DFT results

## cubic BN, pair made of a vacancy on the B sublattice and H in an interstitial position, charge 0, spin 1, about C3v symmetry, nucleus: N with 4 B at 1.56 to 1.58 Å, 2.45 Å from the atom with the most spin, mean of 3 alike
hybrid DFT (HSE06) results
isotropic hyperfine parameter A_iso of ¹⁴N: 2.67 MHz
¹⁴N dipolar HFCC A_dip (A∥ = A_iso + 2A_dip): 1.09 MHz
quadrupolar coupling constant C_Q for nitrogen-14: 0.14 MHz
η_Q: 0.26
atomic spin population (Voronoi partitioning): 0.033 electrons
atomic s spin population ρ_s (PAW sphere): 0.002 electrons

## a (001) superlattice of anatase TiO2 and GeO2, 2 and 1 cation planes in turn, stress-free, space group C2/c, the ideal anatase cell's axes a ≤ b, single domain at 0 K and fixed strain
r2SCAN+rVV10 with PBEsol's Born charges and ε∞ results
remark: this method missed its lab check
k value normal to the layers between fields of ±1 MV/cm: 15.7
electric-field-induced polarisation along the stacking direction at 1 MV/cm: 1.30 μC/cm2
stored energy density U at 1 MV/cm along the stacking direction: 0.65 J/cm³

## parallel bilayer of CdI2-type PbBr2 in AbC CaB stacking, sites lettered from the bottom, anions in capitals
r2SCAN+rVV10 results
remark: not checked against measurements
E_rel (reference: AbC AbC stacking): 74.34 meV per unit cell
vertical distance between the nearest atomic planes of adjacent layers: 3.854 Å

## Al(CH3)3 on the PF3-modified RuAl(100) slab (aluminum termination, initial PF3 surface density 1.9 per nm²), 1.07 nm² cell
rev-vdW-DF2 results
remark: an adsorbed state may be short-lived
q_ads (Bader): -0.24 e
adsorption-induced work function change: -0.32 eV
harmonic ν_max of the adsorbate: 3003 cm^-1

## tetragonal (P42/nmc) HfO2 with Sc on 6.25% of the cation sites and compensating vacancies on 1.56% of the O sites, clamped to the polar phase's (111) plane at +2% biaxial strain, in its own lowest orientation, one quasi-random Hf30Sc2O63 cell
DFT (r2SCAN) results
remark: the same calculation in r2SCAN+rVV10 missed its lab check; the tetragonal cell is distorted, and is tetragonal only on average
relative energy with respect to the ferroelectric Pca2_1 film: 25.5 meV per formula unit

## non-crystalline In–Ga–Zn oxide with [In]:[Ga]:[Zn] = 3:2:1, Ga atom (bonded to 5 O; to 4 O without the defect; 3.76 Å from the defect) at interstitial H (charge -1; as H on metal; nearest metals Zn at 1.7 Å, In at 1.8 Å, In at 2.6 Å, In at 3.3 Å and Ga at 3.7 Å)
DFT (r2SCAN) results
remark: not checked against measurements; a learned potential made the glass; usually not the lowest form at this charge; without the cell's charged background, about 0.2 eV higher per unit of positive charge; with the core hole its sign may differ
Ga 1s binding energy shift in the initial-state approximation, relative to the Ga mean in the pristine film: -0.15 eV
initial-state Ga 1s core-level shift (CLS) from the same atom's binding energy in the pristine structure: 0.03 eV

## low-density amorphous structure of InGaZnO4 at 4.75 grams per cubic centimetre, O vacancy holding one H (charge 0; as H on metal; the missing O was bonded to 1 In, 1 Ga and 1 Zn; nearest metals In at 2.1 Å, Zn at 2.1 Å, Ga at 3.0 Å, Ga at 3.5 Å and Zn at 3.7 Å)
hybrid DFT (HSE06) results
remark: not checked against measurements; a learned potential made the glass
E(q) − [E(q+1) + E(q−1)]/2 (positive means charge state q is never stable): 0.24 eV

## tetragonal MoSi2 (molybdenum silicide) in I4/mmm, cleavage along a (001) plane decorated with B interstitials, C11b structure, 2.44 B per nm² or 1 per 4 primitive cells of the plane, neutral cell, cut between atomic planes 1.33 Å apart, with Si outermost on both sides, with B in the crystal before cleaving
DFT (r2SCAN) results
net Bader charge of boron: -2.29 e
d_min(B-Si): 1.967 Å
out-of-plane expansion at the sheet: 0.04 Å

## amorphous In-Ga-Zn oxide (In:Ga:Zn = 5:1:3), Zn atom (neighbours O at 2.01, 2.03, 2.05, 2.08, 2.39 and 2.40 Å; nearest metal In at 3.11 Å; 3.78 Å from the defect) at an O vacancy (charge +2; the missing O was bonded to 2 In and 2 Zn; nearest metals Zn at 1.8 Å, Zn at 2.0 Å, In at 2.4 Å, In at 2.4 Å and Ga at 3.1 Å)
DFT (r2SCAN) results
remark: such values missed their lab check; a learned potential made the glass; includes a lasting rearrangement of the glass
C_Q(⁶⁷Zn): 22.0 MHz
asymmetry parameter η of the electric field gradient tensor: 0.71

## wurtzite ZnO in P63mc, Ir on Zn's site, charge +2, spin 1/2, about Cs symmetry, nucleus: Zn with 4 O at 1.94 to 2.01 Å, 3.5 Å from the atom with the most spin, mean of 2 alike
r2SCAN on HSE06 geometries results
remark: sensitive to the k-mesh
⁶⁷Zn quadrupolar coupling constant C_Q: 18.4 MHz
atomic spin population (Voronoi partitioning): 0.016 electrons

## Ga2O3 in the amorphous state, O atom (neighbours Ga at 1.83 Å (which has 4 O), Ga at 1.85 Å (4 O), Ga at 2.01 Å (5 O)), defect-free, quenched sample 8, 1 eV broadening, energy scale calibrated to ZnO's measured peak
LAK with a full core hole on r2SCAN geometries results
remark: not checked against measurements; a learned potential made the glass
O K-edge σ_abs at peak 1 of 2: 1.42 Mb
O K-edge XAS peak cross-section (peak 2 of 2): 0.90 Mb

## AlH(CH3)2 adsorbed on Al/Sc-terminated Al3Sc(111) precovered with 2.5 (MeCp) per nm², 2.03 nm² cell
rev-vdW-DF2 results
remark: the surface itself rearranges; the layer rearranges into a higher form than its reference, and a lower one may exist; may include a further rebuilding of the surface
shortest Al–Sc bond length between adsorbate and surface: 2.96 Å
shortest Al-Al bond length at the adsorbate/surface interface: 3.00 Å
shortest H–Sc bond length between adsorbate and surface: 2.00 Å
longest Al-C bond length in the adsorbate: 2.01 Å
aluminum–hydrogen bond length in the adsorbate: 1.69 Å

## the reaction AlH(CH3)2* → AlH(CH3)* + CH3* on Al/Ni-terminated NiAl(110) precovered with 1.2 iPr-dad per nm², 1.64 nm² cell, iPr-dad: 1,4-diisopropyl-1,4-diazabutadiene
RPBE//rev-vdW-DF2 results
remark: the clean surface's cell may differ in width
transition-state destabilization relative to the clean surface, both energies referenced to the gas (positive = less stable): 0.63 eV

## bare rutile-phase TiO2 (110) substrate, Cl atom (in Cl3Si; bonded to Si; Cl-Si 2.05 Å; one of 2 alike) of the adsorbed product of the step Si2Cl6 → SiCl3* + SiCl3* (SiCl3 = trichlorosilyl), coverage 0.87 per nm²
HSE06 ΔSCF on r2SCAN+rVV10 geometries results
remark: its lab check passed, but had no case like this; the product may have lower forms
Cl 2p3/2 binding energy (referenced to the vacuum level of the adsorbate-free surface, calibrated to one measured line): 204.43 eV

## non-crystalline In-Ga oxide of metal composition In:Ga = 1:1, O atom (bonded to 1 In and 2 Ga; 2.17 Å from the defect) at an O vacancy (charge +2; the missing O was bonded to 1 In and 3 Ga; nearest metals Ga at 2.2 Å, Ga at 2.3 Å, Ga at 2.3 Å, In at 2.7 Å and Ga at 3.0 Å)
DFT (r2SCAN) results
remark: not checked against measurements; a learned potential made the glass; without the cell's charged background, about 0.2 eV higher per unit of positive charge; with the core hole its sign may differ
O 1s binding energy shift in the initial-state approximation, relative to the O mean in the pristine film: 0.47 eV
initial-state O 1s core-level shift (CLS) from the same atom's binding energy in the pristine structure: 0.80 eV

## C_Si substitutional defect at the (131) twin boundary in C54-type TiSi2, one solute atom per 0.73 nm², with a the shortest axis and c the longest
DFT (r2SCAN) results
remark: not checked against measurements; the solute relaxes over 1 Å off that site
segregation energy from its most stable form, off the lattice sites beside an empty Si site, in bulk TiSi2 (negative if bound) (most stable site): -1.52 eV

## zircon-type HfSiO4, pair made of a B dopant on a Si site and a P dopant on a Si site, in its lowest form at each charge
HSEsol results
remark: the supercell may bias an open shell's anisotropy; not checked against measurements
dΔE_f/dε for (001) in-plane biaxial strain (positive in tension), q = +1, ε_F = 0 at the VBM: 49 meV/%
rate of change of the formation energy with uniaxial-stress tensile strain along [100], q = +1, Fermi energy at the valence band edge, lowest value over orientations: -6 meV/%
strain coefficient of the formation energy (tension positive) for uniaxial loading along [100] with free lateral relaxation, most positive over orientations, charge +1, Fermi level at E_V: 53 meV/%

## clean, 2×1-reconstructed (001) face of silicon, band of the rock of SiH3 bonded to Si (2 modes per cell) at the reacting site after the step Si2H6(g) → Si2H5* + H* (at neighbouring atoms of two dimers in one row (bare Si and bare Ge)), 2.4 nm² cell
DFT (PBEsol) results
remark: not checked against measurements; the product may have lower forms
infrared intensity I_⊥ (per cell, field perpendicular to the surface plane): 3.3 km/mol

## hexagonal NbSi2 (niobium silicide) in P6_222, freestanding 1.76 nm thick membrane with (0001) surface orientation, made, 8 atomic layers
RPBE on rescaled r2SCAN geometries results
N(E_F): 0.670 states/(eV atom)

## cleavage of CH3CH2CHC* into CH3CHCHC* and H* on the Al/Cu-terminated (101) surface of θ-phase CuAl2
optB88-vdW//rev-vdW-DF2 results
remark: the same calculation in rev-vdW-DF2 missed its lab check
activation barrier relative to the adsorbed reactant: 1.16 eV

## AlSb in F-43m, in tension along [110], other stresses relaxed
DFT (r2SCAN) results
relative change in volume ΔV/V_0 under 1% tensile strain: 0.5 %
relative change in volume ΔV/V_0 under 2.5% tensile strain: 1.2 %
relative change in volume ΔV/V_0 under 5% tensile strain: 2.4 %
relative change in volume ΔV/V_0 under 7.5% tensile strain: 3.5 %
relative change in volume ΔV/V_0 under 10% tensile strain: 4.4 %
relative change in volume ΔV/V_0 under 12.5% tensile strain: 5.3 %

## Si/Rh(100) adlayer system with atomic Si, 1.16 nm² cell
RPBE//rev-vdW-DF2 results
remark: at best metastable in rev-vdW-DF2
mean formation energy per adsorbate at 16.3 per nm², against SiH4(g) and H2(g): -0.85 eV

## hydroxyl-covered monoclinic ZrO2(-111) with a bridging OH density of 4.5 × 10¹⁴ cm⁻², Si atom (in C4H13N2Si; bonded to H and 2 N, and to O of the surface) of the adsorbed product of the step O-H* + SiH(NMe2)3 → O-SiH(NMe2)2* + HNMe2, coverage 0.75 per nm²
PBEsol ΔSCF on r2SCAN+rVV10 geometries results
remark: not checked against measurements; the product may have lower forms
core-level Si 2p3/2 binding-energy shift relative to Si bonded to H and 3 N in gaseous SiH(NMe2)3: -0.17 eV

## hydroxylated rutile SnO2(110) with 4.7 terminal and 4.7 bridging OH per nm², W atom (in F5W; bonded to 5 F, and to O of the surface) of the adsorbed product of the step O-H* + WF6 → O-WF5* + HF, coverage 0.78 per nm²
r2SCAN on r2SCAN+rVV10 geometries results
remark: the product may have lower forms
ground-state Bader charge of W: 3.34 e